We ran GGA-PBEsol on B impurity diffusion in bulk bcc-Mo (remark: the same calculation in r2SCAN missed its lab check) and found that its migration barrier of the interstitial B is 1.24 eV.